Calculated properties

Crystal & System & Theory & Remark & Isotropic ¹¹⁵In hyperfine coupling [MHz] & Principal ¹¹⁵In hyperfine value (smallest in size) [MHz] & Principal ¹¹⁵In hyperfine value (middle in size) [MHz] & Principal ¹¹⁵In hyperfine value (largest in size) [MHz] \\
\hline
a-InGaZnO$_4$ (cooling rate 270 K/ps) & In atom (neighbours O at 2.04, 2.13 and 2.26 Å; nearest metal Ga at 3.26 Å; 3.55 Å from the defect) with the most spin in its sphere at an O vacancy holding one H (charge 0; as H on metal; the missing O was bonded to 2 In, 1 Ga and 1 Zn; nearest metals Ga at 1.8 Å, Zn at 1.8 Å, In at 2.3 Å, In at 3.5 Å and In at 3.6 Å) & LAK on r²SCAN geometries & not checked against measurements; a learned potential made the glass; the isotropic part lacks core polarization; this form is never the stable one in HSE06 & 4777 & 4679 & 4685 & 4968 \\